Simulation summary

Task: estimate the rev-vdW-DF2 result for CH2CH2I on the Ru(0001) surface at a trimethylenemethane precoverage of 2.9 nm⁻² (1.02 nm² cell, tmm: trimethylenemethane) (remark: an adsorbed state may be short-lived).
Answer: net Bader charge of the adsorbate -0.42 e, ΔWF on adsorption 0.53 eV and highest harmonic vibrational frequency of the adsorbate 3116 1/cm

Task: estimate the rev-vdW-DF2 result for the AlH(CH3)2 adsorbate on the Al termination of θ-CuAl2(001) with an existing iodine adlayer of 6.8 atoms nm⁻² (1.46 nm² cell) (remark: the surface itself rearranges; an adsorbed state may be short-lived).
Answer: net Bader charge of the adsorbate -0.08 e, ΔWF on adsorption -0.02 eV and highest harmonic vibrational frequency of the adsorbate 3026 1/cm